At the r2SCAN with HSE06 band edges level, N$_\text{Te}$ in marcasite-type RuTe$_2$ (Δμ at the growth limit of lowest defect ΔH$_f$) (remark: further charges may be stable) shows a ΔH$_f$ (E$_F$ = E$_{VBM}$ + E$_g$/2) of 4.68 eV.
According to r2SCAN with HSE06 band edges, Co$_\text{Cu}$ in orthorhombic Cu$_3$SbSe$_3$ (Pnma, No. 62) (4c site (0.21, 0.25, 0.05)) has a trap level E$_t$ − E$_v$ (0/−1) of 1.05 eV, a trap depth E$_c$ − E$_t$ (0/−1) of 0.27 eV, a trap level E$_t$ − E$_v$ (−1/−2) of 1.23 eV and a trap depth E$_c$ − E$_t$ (−1/−2) of 0.08 eV.
At the HSE06 level, the P$_\text{Si}$–V$_\text{Si}$ complex in beta-Si$_3$N$_4$ (P6$_3$/m, No. 176) (remark: P_Si–v_Si can rearrange into a lower defect; v_Si can rearrange into a lower defect) shows a binding energy for E$_F$ at midgap (positive means attraction) of 2.23 eV.
According to r2SCAN, an isolated Ga impurity in DyRu2Si2 (I4/mmm, tetragonal) (remark: it replaces Si) has a dissolution energy at saturation of 0.16 eV and a volume change ΔV of 3.1 Å³ per solute atom.
At the HSE06 level, the (10-2) surface of AlSiO3(OH) (P21/c) (ending in O over O and SiH, from the bulk band edges) shows an IP of 9.4 eV.
At the r2SCAN level, the (110) double perovskite OsBa$_2$LiO$_6$ surface (top layer 2 O, then LiBa$_2$OsO$_2$) shows a specific surface energy of 0.7 J/m2.
According to r2SCAN, the (001) orthorhombic Al$_5$Co$_6$Fe surface (Cmmm, No. 65) (top layer half a layer of Al, then 3 Co) has a half the trace of the surface stress tensor (tensile positive) of 2.5 N/m.
According to r2SCAN, the (0001) rhombohedral Al$_2$V$_5$C$_3$ surface (R$\bar{3}$m, No. 166) (top layer Al, then V and C and, on the other side, top layer V, then C) has an average surface energy of 2.42 J/m2 and a mean tensile surface stress τ (in-plane average) of 0.3 N/m.